DFT results

Q: What does r2SCAN+rVV10 give for CsRb5Cl6 (C2/m)?
A: The mean atomic volume is 36.1 A^3/atom.

Task: estimate the r2SCAN+rVV10 result for AgCuPSe4 (I-4).
Answer: Se 4p-band center vs. EF (occupied states) -2.97 eV

Q: What does DFT (r2SCAN) give for Ag3Ga(PO4)2 (C2/m)?
A: The computed Eg^dir is 2.20 eV.

Task: estimate the DFT (r2SCAN) result for Y5Mg (Cm).
Answer: per-atom electron population of the occupied Y(4d) states 2.1 and Y 4d-band center vs. EF (occupied states) -0.97 eV

Task: estimate the DFT (r2SCAN) result for Sc2Ti2C3 (C2/m).
Answer: free-carrier plasma energy without interband screening 2.57 eV, lowest principal unscreened plasma frequency 1.95 eV, lowest bulk plasmon energy 13.07 eV, opaque-surface solar absorptance α_sol 55 %, luminous transmittance T_lum for a 10 nm thin film 38 % and hyperbolic bandwidth 0.00 eV

Task: estimate the DFT (r2SCAN) result for Ca4Mg3H14 (P-62m).
Answer: average QTAIM charge of Ca 1.49 e, average QTAIM charge of Mg 1.68 e and average QTAIM charge of H -0.79 e

Q: What does DFT (r2SCAN) give for Cu3Si (Pmm2)?
A: The ρλ figure of merit along the worst transport axis is 9.85 ×10⁻¹⁶ Ω m².

Task: estimate the hybrid DFT (HSE06) result for C10H13N3O3 (P21).
Answer: computed band gap 2.51 eV

Task: estimate the DFT (r2SCAN) result for TmRhSn (P-62m).
Answer: L* (CIELAB colour) 74, redness (a*) -3, b* value -1 and CIELAB chroma C* 3

Task: estimate the DFT (r2SCAN) result for the 119Sn Mössbauer spectrum of LaNbSn (P4/nmm).
Answer: δ(Sn) relative to CaSnO3 or SnO2 1.77 mm/s, Sn quadrupole splitting 0.13 mm/s, principal component of the electric field gradient at the tin site -1.57 ×10²¹ V/m² and EFG asymmetry parameter η at the Sn site 0.00

Q: What does r2SCAN+rVV10 give for Ta2Sb5S12 (C2/m)?
A: The formation energy per atom is -0.49 eV per atom.

Task: estimate the r2SCAN+rVV10 shifted to the HSE06 gap result for CsKTiS3 (C2/c).
Answer: refractive index at 589 nm nearly parallel to a* 2.21, refractive index at 589 nm for light polarized along b 2.46 and n (λ = 589 nm, E at 3° to c) 2.68

Task: estimate the DFT (r2SCAN) result for ScMg2Au3 (P-3m1).
Answer: rigidity modulus 35.3 GPa, Young's modulus 94.7 GPa, transverse contraction ratio 0.34, calculated density 10.4 g cm⁻³, modulus of hydrostatic compression 99.5 GPa and universal elastic anisotropy index 1.1

Task: estimate the r2SCAN+rVV10 result for Sr4AuBi2 (R-3m).
Answer: average Bader volume per Sr atom 22.7 Å3, average Bader volume per Au atom 37.8 Å3 and average Bader volume per Bi atom 60.4 Å3

Task: estimate the r2SCAN+rVV10 result for AgRuH2Cl8 (P-1).
Answer: per-atom electron population of the occupied Ag(4d) states 9.8, occupied Ag 4d band centre relative to the VBM -2.21 eV, per-atom electron population of the occupied Ru(4d) states 6.1, occupied Ru 4d band centre relative to the VBM -3.99 eV, per-atom electron population of the occupied H(1s) states 0.4 and occupied H 1s band centre relative to the VBM -6.28 eV

Task: estimate the DFT (r2SCAN) result for Cr13Mn3 (Amm2).
Answer: dNN(Cr–Cr) 2.57 Å and shortest Cr–Mn bond length 2.58 Å

Task: estimate the DFT (r2SCAN) result for WPd2 (I4/mmm).
Answer: shortest W–Pd bond length 2.74 Å

Task: estimate the r2SCAN shifted to the HSE06 gap+SOC result for Cs2K3NpO6 (C2/m).
Answer: long-wavelength index of refraction 1.79, clamped-ion dielectric permittivity ε(∞) 3.20, index of refraction at 589 nm 1.83, double refraction at long wavelengths 0.010, birefringence Δn at 589 nm 0.013 and Abbe's number 23

Task: estimate the DFT (r2SCAN) result for BaRuZn2Ge (P4/mmm).
Answer: ρλ figure of merit along the worst transport axis 31.5 ×10⁻¹⁶ Ω m²

Q: What does DFT (r2SCAN) give for SrPd2S3 (P41212)?
A: The mean atomic volume is 23.1 A^3/atom.

Q: What does DFT (r2SCAN) give for InNb6S8 (P-3)?
A: The Im ε_inter at ħω = 3 eV is 10 and the Im ε_inter at ħω = 5 eV is 11.

Task: estimate the DFT (r2SCAN) result for AgVO3 (R-3).
Answer: principal component of the electric field gradient at the silver site -1.70 ×10²¹ V/m², EFG asymmetry parameter η at the Ag site 0.00, principal component of the electric field gradient at the vanadium site 3.64 ×10²¹ V/m², EFG asymmetry parameter η at the V site 0.00, magnitude of CQ(V) 4.57 MHz and highest V NQR frequency 0.980 MHz

Q: What does r2SCAN shifted to the HSE06 gap give for AmZrF6 (Cmme)?
A: The index of refraction along a at a wavelength of 589 nm is 2.15, the refractive index at 589 nm for light polarized along b is 2.16 and the c-axis refractive index at 589 nm is 2.25.

Q: What does r2SCAN+rVV10 give for Cd3TeSe2 (Fdd2)?
A: The energy spacing of the two uppermost valence bands is 0.00 eV.

Q: What does DFT (r2SCAN) give for PtGe4 (P4/nbm)?
A: The hyperbolic bandwidth is 0.00 eV and the average interband ε₂ between 800 and 2500 nm is 59.

Q: What does r2SCAN+rVV10 give for C26H32Cl2N4NiO2 (P-1)?
A: The average Bader volume per N atom is 13.2 Å3, the average Bader volume per H atom is 5.1 Å3, the average Bader volume per Ni atom is 9.6 Å3, the average Bader volume per C atom is 10.2 Å3, the average Bader volume per O atom is 16.0 Å3 and the average Bader volume per Cl atom is 33.6 Å3.

Q: What does DFT (r2SCAN) give for CaAu2In2 (P21/m)?
A: The per-atom electron population of the occupied Au(5d) states is 9.7, the Au 5d-band center vs. EF (occupied states) is -5.08 eV, the per-atom electron population of the occupied In(5s) states is 1.4, the In 5s-band center vs. EF (occupied states) is -5.82 eV, the per-atom electron population of the occupied In(5p) states is 2.4 and the In 5p-band center vs. EF (occupied states) is -3.15 eV.

Q: What does DFT (r2SCAN) give for La2GaSi2 (C2/m)?
A: The principal component of the electric field gradient at the gallium site is -3.68 ×10²¹ V/m², the EFG asymmetry parameter η at the Ga site is 0.67, the magnitude of CQ(Ga) is 15.2 MHz and the highest Ga NQR frequency is 8.15 MHz.

Task: estimate the hybrid DFT (HSE06) result for LuInI6 (C2).
Answer: computed Eg^dir 2.55 eV, computed Eg (with SOC) 2.08 eV and computed Eg^dir (with SOC) 2.21 eV

Task: estimate the r2SCAN+U result for K2SrNiF6 (Pmmn).
Answer: per-atom electron population of the occupied K(3p) states 6.0, occupied K 3p band centre relative to the VBM -11.40 eV, per-atom electron population of the occupied Ni(3d) states 8.1, occupied Ni 3d band centre relative to the VBM -1.32 eV, per-atom electron population of the occupied F(2p) states 5.8 and occupied F 2p band centre relative to the VBM -2.46 eV

Q: What does hybrid DFT (HSE06) give for CaCrP2O7 (P-1)?
A: The magnitude of the largest Cr magnetic moment within atomic spheres is 3.17 μB.

Q: What does DFT (r2SCAN) give for Tl2PuO4 (C2/m)?
A: The magnetic moment per atom is 0.00 μB per atom.